HgSi3C3 [Pm-3n], temperature: 300, mass of: Hg, mass: 50.0 by Boltzmann equation in r²SCAN, with Hg's mass set to 50 → share of the lattice thermal conductivity that is tunnelling between modes at 300 K by the Boltzmann equation in r2SCAN, with one element's mass changed 1.00 %, share of the heat-carrying phonons' scattering that is by four-phonon collisions at 300 K by the Boltzmann equation in r2SCAN, with one element's mass changed 3.0 %, free path beyond which half of the heat is carried at 300 K by the Boltzmann equation in r2SCAN, with one element's mass changed 342.7 nm, lattice thermal conductivity along a at 300 K by the Boltzmann equation in r2SCAN, with one element's mass changed 77.30 W/(m K), lattice thermal conductivity along b at 300 K by the Boltzmann equation in r2SCAN, with one element's mass changed 77.30 W/(m K), lattice thermal conductivity along c at 300 K by the Boltzmann equation in r2SCAN, with one element's mass changed 77.30 W/(m K)
cubic spinel Zn2GeO4, temperature: 300, mass of: Zn, mass: 24.3 by Boltzmann equation in r²SCAN, with Zn's mass set to 24.3 → share of the lattice thermal conductivity that is tunnelling between modes at 300 K by the Boltzmann equation in r2SCAN, with one element's mass changed 5.34 %, share of the heat-carrying phonons' scattering that is by four-phonon collisions at 300 K by the Boltzmann equation in r2SCAN, with one element's mass changed 5.9 %, free path beyond which half of the heat is carried at 300 K by the Boltzmann equation in r2SCAN, with one element's mass changed 54.5 nm, lattice thermal conductivity along a at 300 K by the Boltzmann equation in r2SCAN, with one element's mass changed 14.50 W/(m K), lattice thermal conductivity along b at 300 K by the Boltzmann equation in r2SCAN, with one element's mass changed 14.50 W/(m K), lattice thermal conductivity along c at 300 K by the Boltzmann equation in r2SCAN, with one element's mass changed 14.50 W/(m K)
Be3TeSe2 [Imm2, #44], temperature: 300, mass of: Te, mass: 79.0 by Boltzmann equation in r²SCAN+rVV10, with Te's mass set to 79 → share of the lattice thermal conductivity that is tunnelling between modes at 300 K by the Boltzmann equation in r2SCAN, with one element's mass changed 0.24 %, share of the heat-carrying phonons' scattering that is by four-phonon collisions at 300 K by the Boltzmann equation in r2SCAN, with one element's mass changed 9.1 %, free path beyond which half of the heat is carried at 300 K by the Boltzmann equation in r2SCAN, with one element's mass changed 125.9 nm, lattice thermal conductivity along a at 300 K by the Boltzmann equation in r2SCAN, with one element's mass changed 82.93 W/(m K), lattice thermal conductivity along b at 300 K by the Boltzmann equation in r2SCAN, with one element's mass changed 75.74 W/(m K), lattice thermal conductivity along c at 300 K by the Boltzmann equation in r2SCAN, with one element's mass changed 78.38 W/(m K)
TiPt2O6 [P42/mnm, #136], temperature: 300, mass of: Pt, mass: 48.0 by Boltzmann equation in r²SCAN, with Pt's mass set to 48 → share of the lattice thermal conductivity that is tunnelling between modes at 300 K by the Boltzmann equation in r2SCAN, with one element's mass changed 2.16 %, share of the heat-carrying phonons' scattering that is by four-phonon collisions at 300 K by the Boltzmann equation in r2SCAN, with one element's mass changed 5.8 %, free path beyond which half of the heat is carried at 300 K by the Boltzmann equation in r2SCAN, with one element's mass changed 65.7 nm, lattice thermal conductivity along a at 300 K by the Boltzmann equation in r2SCAN, with one element's mass changed 27.29 W/(m K), lattice thermal conductivity along b at 300 K by the Boltzmann equation in r2SCAN, with one element's mass changed 27.29 W/(m K), lattice thermal conductivity along c at 300 K by the Boltzmann equation in r2SCAN, with one element's mass changed 32.57 W/(m K)
hafnon (HfSiO4), temperature: 300, mass of: Hf, mass: 18.0 by Boltzmann equation in r²SCAN, with Hf's mass set to 18 → share of the lattice thermal conductivity that is tunnelling between modes at 300 K by the Boltzmann equation in r2SCAN, with one element's mass changed 2.34 %, share of the heat-carrying phonons' scattering that is by four-phonon collisions at 300 K by the Boltzmann equation in r2SCAN, with one element's mass changed 3.6 %, free path beyond which half of the heat is carried at 300 K by the Boltzmann equation in r2SCAN, with one element's mass changed 67.3 nm, lattice thermal conductivity along a at 300 K by the Boltzmann equation in r2SCAN, with one element's mass changed 31.13 W/(m K), lattice thermal conductivity along b at 300 K by the Boltzmann equation in r2SCAN, with one element's mass changed 31.13 W/(m K), lattice thermal conductivity along c at 300 K by the Boltzmann equation in r2SCAN, with one element's mass changed 35.69 W/(m K)
GaScO3 [P63cm, #185], temperature: 300, mass of: Sc, mass: 88.9 by Boltzmann equation in r²SCAN, with Sc's mass set to 88.9 → share of the lattice thermal conductivity that is tunnelling between modes at 300 K by the Boltzmann equation in r2SCAN, with one element's mass changed 6.31 %, share of the heat-carrying phonons' scattering that is by four-phonon collisions at 300 K by the Boltzmann equation in r2SCAN, with one element's mass changed 3.4 %, free path beyond which half of the heat is carried at 300 K by the Boltzmann equation in r2SCAN, with one element's mass changed 73.4 nm, lattice thermal conductivity along a at 300 K by the Boltzmann equation in r2SCAN, with one element's mass changed 11.08 W/(m K), lattice thermal conductivity along b at 300 K by the Boltzmann equation in r2SCAN, with one element's mass changed 11.08 W/(m K), lattice thermal conductivity along c at 300 K by the Boltzmann equation in r2SCAN, with one element's mass changed 12.44 W/(m K)
WErB4 [Pbam, #55], temperature: 300, mass of: B, mass: 30.0 by Boltzmann equation in r²SCAN, with B's mass set to 30 → share of the lattice thermal conductivity that is tunnelling between modes at 300 K by the Boltzmann equation in r2SCAN, with one element's mass changed 1.08 %, share of the heat-carrying phonons' scattering that is by four-phonon collisions at 300 K by the Boltzmann equation in r2SCAN, with one element's mass changed 1.5 %, free path beyond which half of the heat is carried at 300 K by the Boltzmann equation in r2SCAN, with one element's mass changed 173.5 nm, lattice thermal conductivity along a at 300 K by the Boltzmann equation in r2SCAN, with one element's mass changed 22.60 W/(m K), lattice thermal conductivity along b at 300 K by the Boltzmann equation in r2SCAN, with one element's mass changed 19.54 W/(m K), lattice thermal conductivity along c at 300 K by the Boltzmann equation in r2SCAN, with one element's mass changed 24.68 W/(m K)
ordered In0.5Al0.5P [P-4m2, #115], temperature: 300, mass of: In, mass: 27.0 by Boltzmann equation in r²SCAN+rVV10, with In's mass set to 27 → share of the lattice thermal conductivity that is tunnelling between modes at 300 K by the Boltzmann equation in r2SCAN, with one element's mass changed 0.00 %, share of the heat-carrying phonons' scattering that is by four-phonon collisions at 300 K by the Boltzmann equation in r2SCAN, with one element's mass changed 10.0 %, free path beyond which half of the heat is carried at 300 K by the Boltzmann equation in r2SCAN, with one element's mass changed 261.2 nm, lattice thermal conductivity along a at 300 K by the Boltzmann equation in r2SCAN, with one element's mass changed 68.42 W/(m K), lattice thermal conductivity along b at 300 K by the Boltzmann equation in r2SCAN, with one element's mass changed 68.42 W/(m K), lattice thermal conductivity along c at 300 K by the Boltzmann equation in r2SCAN, with one element's mass changed 60.70 W/(m K)
ThOBr2 [R3m], temperature: 300, mass of: Br, mass: 35.5 by Boltzmann equation in r²SCAN+rVV10, with Br's mass set to 35.5 → share of the lattice thermal conductivity that is tunnelling between modes at 300 K by the Boltzmann equation in r2SCAN, with one element's mass changed 1.00 %, share of the heat-carrying phonons' scattering that is by four-phonon collisions at 300 K by the Boltzmann equation in r2SCAN, with one element's mass changed 7.0 %, free path beyond which half of the heat is carried at 300 K by the Boltzmann equation in r2SCAN, with one element's mass changed 51.0 nm, lattice thermal conductivity along a at 300 K by the Boltzmann equation in r2SCAN, with one element's mass changed 10.52 W/(m K), lattice thermal conductivity along b at 300 K by the Boltzmann equation in r2SCAN, with one element's mass changed 10.52 W/(m K), lattice thermal conductivity along c at 300 K by the Boltzmann equation in r2SCAN, with one element's mass changed 1.85 W/(m K)
KTlIn2Te4 [I422], temperature: 300, mass of: K, mass: 204.4 by Boltzmann equation in r²SCAN+rVV10, with K's mass set to 204.4 → share of the lattice thermal conductivity that is tunnelling between modes at 300 K by the Boltzmann equation in r2SCAN, with one element's mass changed 10.96 %, share of the heat-carrying phonons' scattering that is by four-phonon collisions at 300 K by the Boltzmann equation in r2SCAN, with one element's mass changed 21.9 %, free path beyond which half of the heat is carried at 300 K by the Boltzmann equation in r2SCAN, with one element's mass changed 5.9 nm, lattice thermal conductivity along a at 300 K by the Boltzmann equation in r2SCAN, with one element's mass changed 0.35 W/(m K), lattice thermal conductivity along b at 300 K by the Boltzmann equation in r2SCAN, with one element's mass changed 0.35 W/(m K), lattice thermal conductivity along c at 300 K by the Boltzmann equation in r2SCAN, with one element's mass changed 1.06 W/(m K)
ordered Hg0.25Zn0.75Se [P-43m, #215], temperature: 300, grain: 50, mass of: Hg, mass: 65.4 by Boltzmann equation in r²SCAN+rVV10, with Hg's mass set to 65.4 → share of the lattice thermal conductivity that is tunnelling between modes at 300 K by the Boltzmann equation in r2SCAN, with one element's mass changed 3.90 %, share of the heat-carrying phonons' scattering that is by four-phonon collisions at 300 K by the Boltzmann equation in r2SCAN, with one element's mass changed 27.9 %, free path beyond which half of the heat is carried at 300 K by the Boltzmann equation in r2SCAN, with one element's mass changed 36.7 nm, lattice thermal conductivity along a at 300 K by the Boltzmann equation in r2SCAN, with one element's mass changed 4.59 W/(m K), lattice thermal conductivity along b at 300 K by the Boltzmann equation in r2SCAN, with one element's mass changed 4.59 W/(m K), lattice thermal conductivity along c at 300 K by the Boltzmann equation in r2SCAN, with one element's mass changed 4.59 W/(m K)
cubic Ca2Si, temperature: 300, mass of: Si, mass: 300.0 by Boltzmann equation in r²SCAN, with Si's mass set to 300 → share of the lattice thermal conductivity that is tunnelling between modes at 300 K by the Boltzmann equation in r2SCAN, with one element's mass changed 4.74 %, share of the heat-carrying phonons' scattering that is by four-phonon collisions at 300 K by the Boltzmann equation in r2SCAN, with one element's mass changed 3.8 %, free path beyond which half of the heat is carried at 300 K by the Boltzmann equation in r2SCAN, with one element's mass changed 12.1 nm, lattice thermal conductivity along a at 300 K by the Boltzmann equation in r2SCAN, with one element's mass changed 4.18 W/(m K), lattice thermal conductivity along b at 300 K by the Boltzmann equation in r2SCAN, with one element's mass changed 4.18 W/(m K), lattice thermal conductivity along c at 300 K by the Boltzmann equation in r2SCAN, with one element's mass changed 4.18 W/(m K)
Al2SeO6 [P42/mnm], temperature: 300, grain: 20, mass of: Se, mass: 27.0 by Boltzmann equation in r²SCAN, with Se's mass set to 27 → share of the lattice thermal conductivity that is tunnelling between modes at 300 K by the Boltzmann equation in r2SCAN, with one element's mass changed 1.41 %, share of the heat-carrying phonons' scattering that is by four-phonon collisions at 300 K by the Boltzmann equation in r2SCAN, with one element's mass changed 2.6 %, free path beyond which half of the heat is carried at 300 K by the Boltzmann equation in r2SCAN, with one element's mass changed 57.4 nm, lattice thermal conductivity along a at 300 K by the Boltzmann equation in r2SCAN, with one element's mass changed 43.47 W/(m K), lattice thermal conductivity along b at 300 K by the Boltzmann equation in r2SCAN, with one element's mass changed 43.47 W/(m K), lattice thermal conductivity along c at 300 K by the Boltzmann equation in r2SCAN, with one element's mass changed 56.69 W/(m K)
W6BaO12 [R-3, #148], temperature: 300, grain: 50, mass of: Ba, mass: 24.0 by Boltzmann equation in r²SCAN, with Ba's mass set to 24 → share of the lattice thermal conductivity that is tunnelling between modes at 300 K by the Boltzmann equation in r2SCAN, with one element's mass changed 3.44 %, share of the heat-carrying phonons' scattering that is by four-phonon collisions at 300 K by the Boltzmann equation in r2SCAN, with one element's mass changed 3.3 %, free path beyond which half of the heat is carried at 300 K by the Boltzmann equation in r2SCAN, with one element's mass changed 85.8 nm, lattice thermal conductivity along a at 300 K by the Boltzmann equation in r2SCAN, with one element's mass changed 5.11 W/(m K), lattice thermal conductivity along b at 300 K by the Boltzmann equation in r2SCAN, with one element's mass changed 5.11 W/(m K), lattice thermal conductivity along c at 300 K by the Boltzmann equation in r2SCAN, with one element's mass changed 7.88 W/(m K)
In3TlP4 [P-43m, #215], temperature: 300, mass of: Tl, mass: 114.8 by Boltzmann equation in r²SCAN+rVV10, with Tl's mass set to 114.8 → share of the lattice thermal conductivity that is tunnelling between modes at 300 K by the Boltzmann equation in r2SCAN, with one element's mass changed 0.62 %, share of the heat-carrying phonons' scattering that is by four-phonon collisions at 300 K by the Boltzmann equation in r2SCAN, with one element's mass changed 34.5 %, free path beyond which half of the heat is carried at 300 K by the Boltzmann equation in r2SCAN, with one element's mass changed 406.8 nm, lattice thermal conductivity along a at 300 K by the Boltzmann equation in r2SCAN, with one element's mass changed 33.91 W/(m K), lattice thermal conductivity along b at 300 K by the Boltzmann equation in r2SCAN, with one element's mass changed 33.91 W/(m K), lattice thermal conductivity along c at 300 K by the Boltzmann equation in r2SCAN, with one element's mass changed 33.91 W/(m K)
Pr2O2S [P-3m1, #164], temperature: 300, mass of: S, mass: 79.0 by Boltzmann equation in r²SCAN+rVV10, with S's mass set to 79 → share of the lattice thermal conductivity that is tunnelling between modes at 300 K by the Boltzmann equation in r2SCAN, with one element's mass changed 0.00 %, share of the heat-carrying phonons' scattering that is by four-phonon collisions at 300 K by the Boltzmann equation in r2SCAN, with one element's mass changed 7.0 %, free path beyond which half of the heat is carried at 300 K by the Boltzmann equation in r2SCAN, with one element's mass changed 53.9 nm, lattice thermal conductivity along a at 300 K by the Boltzmann equation in r2SCAN, with one element's mass changed 18.95 W/(m K), lattice thermal conductivity along b at 300 K by the Boltzmann equation in r2SCAN, with one element's mass changed 18.95 W/(m K), lattice thermal conductivity along c at 300 K by the Boltzmann equation in r2SCAN, with one element's mass changed 12.60 W/(m K)